Computed values

Within HSE06, orthorhombic ordered Mg0.25Cd0.625Hg0.125S in #42 is found to have a mixing enthalpy with respect to P-4m2 MgCd3S4 and P-4m2 MgHg3S4 of 0.314 meV per atom.